Relaxed structures from a DFT study of Al on Si's site at the Si core of the Lomer edge dislocation in SiC (F-43m)

They can include metastable forms and reference structures, such as a clean host or a free molecule. Learned potentials proposed many of the starting structures, and made any amorphous part.

The defect in the dipole's cell (AlC280Si279, charge +1, net moment 0.1 μB), relaxed in r2SCAN with forces of up to 0.14 eV/Å left:
560
Lattice="15.3561 -15.482 -1.5404 15.3562 15.482 1.5401 0 0 12.3218" pbc="T T T"
Si 15.322 -13.822 0.001
C 13.918 -12.657 0.001
C 16.974 -12.73 0.001
Si 15.75 -9.401 0.001
Si 18.829 -9.443 0.002
Si 12.741 -9.324 0.001
Si 9.73 -9.212 0.001
C 14.277 -8.269 0
C 17.312 -8.306 0
C 20.423 -8.341 -0.007
C 8.188 -8.198 0
C 11.271 -8.211 0
Si 6.646 -5.165 0
Si 9.727 -5.166 0
Si 12.737 -5.077 0
Si 15.732 -4.991 -0.001
Si 18.819 -4.949 -0.001
Si 21.966 -4.882 0
Si 25.122 -4.882 0.001
C 8.188 -4.183 0
C 5.175 -4.064 0.001
C 11.2 -4.063 -0.001
C 14.164 -3.907 -0.001
C 17.212 -3.859 -0.001
C 20.338 -3.79 -0.001
C 26.75 -3.791 0.001
C 23.544 -3.693 0
Si 7.035 -1.046 -0.002
Si 9.338 -1.046 -0.002
Si 4.183 -0.679 -0.001
Si 12.189 -0.678 -0.003
Si 1.132 -0.583 0.002
Si 15.241 -0.582 -0.001
Si 18.351 -0.518 -0.001
Si 28.737 -0.518 0.001
Si 21.549 -0.369 -0.001
Si 25.54 -0.369 0.001
C 15.072 -14.907 1.542
Si 14.076 -11.568 1.541
Si 17.126 -11.632 1.541
C 18.746 -10.566 1.541
C 15.661 -10.494 1.54
C 12.676 -10.379 1.54
Si 8.187 -7.186 1.54
Si 11.275 -7.191 1.541
Si 14.29 -7.201 1.54
Si 17.326 -7.194 1.54
Si 20.432 -7.202 1.54
Si 23.544 -7.211 1.54
C 6.64 -6.18 1.541
C 9.736 -6.18 1.54
C 12.78 -6.122 1.54
C 15.787 -6.083 1.54
C 18.863 -6.072 1.54
C 21.987 -6.034 1.54
Si 8.187 -3.179 1.54
Si 5.249 -3.021 1.541
Si 11.124 -3.021 1.539
Si 14.036 -2.822 1.54
Si 17.092 -2.759 1.539
Si 20.254 -2.669 1.54
Si 26.834 -2.669 1.541
Si 23.545 -2.541 1.54
C 6.77 -2.055 1.539
C 9.604 -2.055 1.539
C 3.932 -1.759 1.542
C 12.442 -1.757 1.54
C 15.46 -1.668 1.539
C 18.556 -1.611 1.539
C 28.531 -1.612 1.542
C 21.77 -1.481 1.54
C 25.318 -1.481 1.541
Si 6.278 1.431 1.531
Si 10.095 1.432 1.53
Si 3.067 1.6 1.542
Si 13.306 1.601 1.54
Si 16.408 1.66 1.539
Si 19.435 1.753 1.539
Si 27.653 1.754 1.541
Si 22.255 2.079 1.539
Si 24.834 2.079 1.541
C 8.188 2.302 1.47
C 4.797 2.649 1.542
C 11.578 2.649 1.542
C 14.757 2.752 1.54
C 17.814 2.825 1.54
C 20.703 3.043 1.54
C 26.386 3.043 1.541
C 23.544 3.318 1.54
Si 12.903 6.039 1.542
Si 15.981 6.081 1.541
Si 18.991 6.158 1.54
Si 22.001 6.271 1.54
C 8.188 7.11 1.543
C 11.309 7.141 1.533
C 14.42 7.175 1.541
C 17.454 7.213 1.541
C 20.46 7.271 1.541
Si 18.993 10.406 1.541
Si 12.913 10.533 1.541
Si 15.999 10.491 1.542
C 14.519 11.622 1.542
C 17.567 11.574 1.542
Si 6.608 5.949 1.554
Si 9.767 5.949 1.554
Si 15.322 -13.822 3.082
C 13.918 -12.657 3.081
C 16.974 -12.73 3.081
Si 15.75 -9.401 3.08
Si 18.828 -9.443 3.079
Si 12.741 -9.324 3.081
Si 9.73 -9.212 3.081
C 14.277 -8.269 3.08
C 17.311 -8.306 3.081
C 20.423 -8.341 3.088
C 8.188 -8.198 3.081
C 11.271 -8.211 3.08
Si 6.647 -5.165 3.081
Si 9.727 -5.165 3.08
Si 12.736 -5.076 3.08
Si 15.731 -4.991 3.08
Si 18.819 -4.949 3.081
Si 21.966 -4.882 3.08
Si 25.122 -4.882 3.081
C 8.188 -4.182 3.081
C 5.175 -4.063 3.082
C 11.199 -4.062 3.08
C 14.163 -3.906 3.08
C 17.212 -3.859 3.08
C 20.338 -3.79 3.08
C 26.75 -3.791 3.082
C 23.544 -3.693 3.081
Si 7.038 -1.047 3.081
Si 9.335 -1.047 3.08
Si 4.191 -0.673 3.082
Si 12.181 -0.672 3.08
Si 1.135 -0.582 3.082
Si 15.238 -0.581 3.079
Si 18.35 -0.518 3.079
Si 28.738 -0.518 3.082
Si 21.548 -0.369 3.08
Si 25.541 -0.369 3.081
C 5.912 0.376 3.081
C 10.462 0.376 3.08
C 2.807 0.515 3.082
C 13.567 0.516 3.08
C 16.659 0.576 3.08
C 19.758 0.671 3.08
C 27.329 0.671 3.081
C 22.727 1.065 3.08
C 24.362 1.065 3.081
Al 8.187 3.585 3.08
Si 4.915 3.777 3.081
Si 11.459 3.777 3.08
Si 14.605 3.85 3.08
Si 17.655 3.914 3.08
Si 20.609 4.094 3.08
Si 26.48 4.094 3.081
Si 23.544 4.282 3.08
C 6.523 4.835 3.081
C 9.852 4.834 3.081
C 12.985 4.916 3.081
C 16.071 4.987 3.081
C 19.056 5.103 3.081
C 22.014 5.266 3.08
C 25.074 5.265 3.081
Si 11.3 8.28 3.081
Si 14.406 8.287 3.081
Si 17.441 8.282 3.081
Si 20.455 8.292 3.081
C 9.744 9.448 3.081
C 12.868 9.41 3.081
C 15.944 9.398 3.082
C 18.951 9.36 3.082
Si 14.639 12.723 3.082
Si 17.693 12.66 3.082
C 16.27 13.813 3.082
C 15.07 -14.907 4.622
Si 14.078 -11.569 4.622
Si 17.13 -11.635 4.62
C 18.763 -10.565 4.62
C 15.667 -10.494 4.621
C 12.678 -10.379 4.621
Si 8.187 -7.186 4.621
Si 11.275 -7.191 4.621
Si 14.29 -7.201 4.62
Si 17.327 -7.194 4.62
Si 20.432 -7.201 4.621
Si 23.544 -7.212 4.616
C 6.64 -6.18 4.621
C 9.736 -6.18 4.621
C 12.78 -6.122 4.62
C 15.787 -6.084 4.62
C 18.864 -6.071 4.623
C 21.988 -6.035 4.621
Si 8.187 -3.179 4.622
Si 5.249 -3.021 4.622
Si 11.124 -3.021 4.621
Si 14.036 -2.822 4.62
Si 17.092 -2.759 4.62
Si 20.255 -2.669 4.62
Si 26.834 -2.669 4.622
Si 23.545 -2.541 4.621
C 6.77 -2.056 4.623
C 9.604 -2.055 4.622
C 3.932 -1.759 4.622
C 12.442 -1.757 4.62
C 15.46 -1.668 4.62
C 18.556 -1.611 4.62
C 28.531 -1.612 4.622
C 21.77 -1.481 4.62
C 25.318 -1.481 4.622
Si 6.278 1.431 4.631
Si 10.095 1.432 4.631
Si 3.067 1.6 4.621
Si 13.306 1.601 4.619
Si 16.408 1.66 4.62
Si 19.435 1.753 4.62
Si 27.653 1.754 4.622
Si 22.255 2.079 4.62
Si 24.834 2.079 4.622
C 4.797 2.649 4.62
C 11.578 2.649 4.619
C 14.757 2.752 4.62
C 17.814 2.825 4.62
C 20.703 3.043 4.62
C 26.386 3.043 4.621
C 23.544 3.318 4.621
Si 6.608 5.949 4.607
Si 9.767 5.949 4.608
Si 12.903 6.039 4.619
Si 15.981 6.081 4.62
Si 18.991 6.158 4.62
Si 22.001 6.271 4.62
C 8.188 7.11 4.619
C 11.309 7.141 4.628
C 14.42 7.176 4.622
C 17.454 7.213 4.622
C 20.46 7.271 4.621
Si 18.994 10.406 4.622
Si 12.913 10.533 4.622
Si 15.999 10.491 4.622
C 14.519 11.623 4.622
C 17.567 11.575 4.622
C 8.188 2.302 4.691
Si 15.319 -13.822 6.162
C 13.917 -12.656 6.162
C 16.971 -12.729 6.162
Si 15.752 -9.401 6.161
Si 18.832 -9.446 6.16
Si 12.742 -9.325 6.161
Si 9.73 -9.212 6.161
C 20.433 -8.355 6.16
C 14.279 -8.269 6.16
C 17.315 -8.307 6.16
C 8.188 -8.198 6.161
C 11.272 -8.212 6.161
Si 6.646 -5.165 6.161
Si 9.727 -5.166 6.161
Si 12.737 -5.077 6.16
Si 15.732 -4.991 6.16
Si 18.82 -4.949 6.161
Si 21.967 -4.883 6.161
Si 25.122 -4.883 6.161
C 8.188 -4.183 6.161
C 5.175 -4.064 6.162
C 11.2 -4.063 6.16
C 14.164 -3.907 6.16
C 17.213 -3.859 6.161
C 20.338 -3.791 6.161
C 26.749 -3.791 6.162
C 23.544 -3.693 6.161
Si 7.035 -1.046 6.163
Si 9.338 -1.045 6.163
Si 4.183 -0.679 6.164
Si 12.189 -0.678 6.162
Si 1.132 -0.582 6.162
Si 15.241 -0.582 6.159
Si 18.351 -0.518 6.16
Si 28.737 -0.518 6.162
Si 21.549 -0.369 6.16
Si 25.54 -0.369 6.162
C 5.892 0.365 6.167
C 10.482 0.366 6.166
C 2.802 0.514 6.162
C 13.572 0.515 6.16
C 16.661 0.575 6.16
C 19.759 0.671 6.16
C 27.329 0.671 6.162
C 22.727 1.065 6.16
C 24.362 1.065 6.162
Si 8.187 3.559 6.152
Si 4.915 3.758 6.157
Si 11.459 3.758 6.156
Si 14.6 3.847 6.159
Si 17.653 3.913 6.16
Si 20.608 4.094 6.16
Si 26.481 4.094 6.162
Si 23.544 4.282 6.161
C 6.598 4.777 6.157
C 9.777 4.777 6.157
C 12.968 4.917 6.16
C 16.065 4.987 6.161
C 19.054 5.103 6.161
C 22.013 5.266 6.161
C 25.075 5.265 6.161
Si 11.3 8.281 6.162
Si 14.405 8.287 6.162
Si 17.441 8.282 6.161
Si 20.455 8.292 6.161
C 9.744 9.447 6.162
C 12.868 9.41 6.164
C 15.944 9.397 6.162
C 18.951 9.36 6.162
Si 14.638 12.723 6.163
Si 17.693 12.66 6.162
C 16.27 13.813 6.162
C 15.069 -14.907 7.702
Si 14.078 -11.568 7.702
Si 17.129 -11.635 7.702
C 18.762 -10.564 7.701
C 15.667 -10.494 7.701
C 12.678 -10.379 7.701
Si 8.187 -7.187 7.701
Si 11.276 -7.191 7.701
Si 14.292 -7.201 7.701
Si 17.328 -7.196 7.701
Si 20.437 -7.207 7.701
Si 23.544 -7.211 7.701
C 6.639 -6.181 7.702
C 9.736 -6.181 7.701
C 12.781 -6.123 7.7
C 15.789 -6.085 7.7
C 18.867 -6.076 7.701
C 21.989 -6.037 7.701
Si 8.187 -3.181 7.702
Si 5.248 -3.022 7.702
Si 11.126 -3.022 7.701
Si 14.039 -2.824 7.701
Si 17.093 -2.759 7.7
Si 20.255 -2.669 7.701
Si 26.833 -2.669 7.702
Si 23.545 -2.541 7.701
C 6.769 -2.057 7.703
C 9.605 -2.057 7.702
C 3.928 -1.762 7.703
C 12.446 -1.761 7.701
C 15.462 -1.669 7.7
C 18.557 -1.611 7.7
C 28.53 -1.612 7.702
C 21.77 -1.481 7.701
C 25.318 -1.481 7.702
Si 6.238 1.43 7.702
Si 10.134 1.431 7.702
Si 3.055 1.596 7.702
Si 13.318 1.597 7.7
Si 16.411 1.66 7.7
Si 19.436 1.754 7.7
Si 27.652 1.754 7.702
Si 22.255 2.079 7.7
Si 24.834 2.079 7.702
C 8.188 2.401 7.714
C 4.782 2.65 7.702
C 11.592 2.65 7.701
C 14.761 2.753 7.701
C 17.815 2.826 7.701
C 20.703 3.043 7.701
C 26.386 3.043 7.702
C 23.544 3.318 7.701
Si 6.625 5.942 7.696
Si 9.751 5.943 7.696
Si 12.899 6.036 7.7
Si 15.979 6.081 7.701
Si 18.99 6.158 7.701
Si 22.001 6.271 7.701
C 8.188 7.109 7.7
C 11.299 7.127 7.701
C 14.416 7.174 7.702
C 17.453 7.212 7.702
C 20.46 7.271 7.701
Si 18.993 10.406 7.702
Si 12.912 10.533 7.703
Si 15.998 10.491 7.702
C 14.518 11.622 7.703
C 17.566 11.574 7.702
Si 15.319 -13.823 9.243
C 13.917 -12.656 9.242
C 16.971 -12.729 9.242
Si 15.753 -9.401 9.242
Si 18.832 -9.446 9.243
Si 12.742 -9.325 9.242
Si 9.731 -9.212 9.242
C 20.433 -8.355 9.242
C 14.279 -8.269 9.241
C 17.315 -8.307 9.241
C 8.188 -8.199 9.242
C 11.272 -8.212 9.241
Si 6.646 -5.166 9.242
Si 9.728 -5.167 9.241
Si 12.738 -5.077 9.241
Si 15.733 -4.992 9.24
Si 18.82 -4.949 9.24
Si 21.967 -4.883 9.242
Si 25.121 -4.883 9.242
C 8.188 -4.184 9.241
C 5.175 -4.065 9.242
C 11.2 -4.064 9.241
C 14.166 -3.908 9.24
C 17.213 -3.859 9.24
C 20.339 -3.791 9.24
C 26.749 -3.791 9.242
C 23.544 -3.693 9.241
Si 7.035 -1.047 9.242
Si 9.337 -1.046 9.241
Si 4.18 -0.681 9.243
Si 12.192 -0.68 9.241
Si 1.13 -0.584 9.243
Si 15.243 -0.583 9.24
Si 18.352 -0.518 9.24
Si 28.736 -0.518 9.243
Si 21.549 -0.369 9.241
Si 25.54 -0.369 9.242
C 5.898 0.37 9.242
C 10.476 0.371 9.241
C 2.801 0.513 9.243
C 13.573 0.514 9.241
C 16.662 0.575 9.241
C 19.76 0.671 9.241
C 27.328 0.671 9.242
C 22.727 1.065 9.241
C 24.362 1.065 9.242
Si 8.188 3.584 9.242
Si 4.912 3.758 9.242
Si 11.463 3.758 9.241
Si 14.602 3.847 9.241
Si 17.653 3.914 9.241
Si 20.608 4.094 9.241
Si 26.481 4.094 9.242
Si 23.544 4.282 9.241
C 6.598 4.781 9.242
C 9.778 4.781 9.242
C 12.969 4.917 9.242
C 16.065 4.988 9.242
C 19.054 5.103 9.242
C 22.013 5.266 9.241
C 25.075 5.266 9.242
Si 11.295 8.275 9.242
Si 14.403 8.286 9.242
Si 17.439 8.281 9.242
Si 20.454 8.291 9.241
C 9.743 9.445 9.242
C 12.864 9.406 9.242
C 15.942 9.396 9.242
C 18.95 9.359 9.242
Si 14.638 12.723 9.243
Si 17.691 12.657 9.243
C 16.269 13.812 9.243
C 15.07 -14.907 10.783
Si 14.078 -11.569 10.783
Si 17.13 -11.635 10.784
C 18.763 -10.565 10.783
C 15.667 -10.494 10.782
C 12.678 -10.379 10.782
Si 8.187 -7.187 10.782
Si 11.276 -7.191 10.782
Si 14.291 -7.201 10.782
Si 17.327 -7.195 10.781
Si 20.432 -7.201 10.781
Si 23.544 -7.212 10.786
C 6.639 -6.181 10.782
C 9.736 -6.181 10.782
C 12.78 -6.122 10.781
C 15.788 -6.084 10.781
C 18.864 -6.071 10.779
C 21.988 -6.035 10.781
Si 8.187 -3.181 10.781
Si 5.248 -3.022 10.782
Si 11.126 -3.022 10.781
Si 14.039 -2.824 10.78
Si 17.094 -2.76 10.78
Si 20.255 -2.669 10.781
Si 26.833 -2.669 10.782
Si 23.545 -2.541 10.782
C 6.769 -2.057 10.781
C 9.605 -2.057 10.78
C 3.928 -1.762 10.782
C 12.446 -1.761 10.78
C 15.462 -1.669 10.781
C 18.557 -1.611 10.781
C 28.531 -1.612 10.783
C 21.77 -1.481 10.781
C 25.318 -1.481 10.782
Si 6.238 1.43 10.782
Si 10.134 1.431 10.781
Si 3.055 1.596 10.784
Si 13.318 1.597 10.782
Si 16.411 1.66 10.781
Si 19.436 1.754 10.781
Si 27.652 1.754 10.783
Si 22.255 2.079 10.781
Si 24.834 2.079 10.783
C 8.188 2.401 10.769
C 4.782 2.65 10.782
C 11.592 2.65 10.782
C 14.76 2.753 10.782
C 17.815 2.826 10.781
C 20.703 3.043 10.781
C 26.386 3.043 10.782
C 23.544 3.318 10.782
Si 6.625 5.942 10.787
Si 9.751 5.943 10.787
Si 12.899 6.036 10.783
Si 15.979 6.081 10.782
Si 18.99 6.158 10.781
Si 22.001 6.271 10.781
C 8.188 7.109 10.783
C 11.299 7.127 10.783
C 14.416 7.174 10.783
C 17.453 7.212 10.783
C 20.46 7.271 10.782
Si 18.992 10.405 10.782
Si 12.912 10.533 10.782
Si 15.998 10.49 10.782
C 14.518 11.622 10.782
C 17.565 11.573 10.783
C 5.892 0.365 12.317
C 10.482 0.366 12.316
C 2.802 0.514 12.324
C 13.572 0.514 12.322
C 16.661 0.575 12.321
C 19.759 0.671 12.321
C 27.329 0.671 12.323
C 22.727 1.065 12.321
C 24.362 1.065 12.323
Si 8.188 3.559 12.331
Si 4.915 3.757 12.327
Si 11.459 3.758 12.327
Si 14.6 3.847 12.323
Si 17.653 3.913 12.321
Si 20.608 4.094 12.321
Si 26.481 4.094 12.323
Si 23.544 4.282 12.322
C 6.598 4.777 12.327
C 9.777 4.777 12.327
C 12.968 4.917 12.323
C 16.065 4.987 12.323
C 19.054 5.103 12.322
C 22.013 5.266 12.322
C 25.075 5.265 12.322
Si 11.3 8.281 12.322
Si 14.405 8.287 12.323
Si 17.44 8.282 12.323
Si 20.455 8.291 12.322
C 9.744 9.447 12.322
C 12.868 9.41 12.32
C 15.943 9.397 12.323
C 18.951 9.359 12.323
Si 14.637 12.722 12.323
Si 17.691 12.657 12.323
C 16.269 13.812 12.323
